First-principles data

1. a-HfO2 with an OH site density of 6.7 sites/nm², reaction [C5HF6O2]* + HfCl4 → Cl* + [C5HF6O2]HfCl3* at a full inhibitor layer of hexafluoroacetylacetone (enol) (bound by Hhfac + OH* → C5HO2F6* + H2O; 2.5 per nm²), less one molecule per cell,, surface cell area 1.19 nm², p = 10 Pa: transition-state theory on ωB97M-V//r2SCAN+rVV10 (remark: not checked against measurements; a lower path may exist; from a constrained structure, not a true saddle; in the adsorbed product the ligand only bridges to the surface; one patch of a glass that a learned potential made; the product can fall back, so it assumes a further step that takes 1 s; the reference layer relaxed to a lower form; the top may be a constrained point on the way into the layer; the top of the way in, as none of the reaction's own was located; with estimated vibrations) lg(r_net / s⁻¹) per site, competing pathways excluded, T = 150 °C -9.7, lg(r_net / s⁻¹) per site, competing pathways excluded, T = 250 °C -7.9, lg(r_net / s⁻¹) per site, competing pathways excluded, T = 350 °C -6.7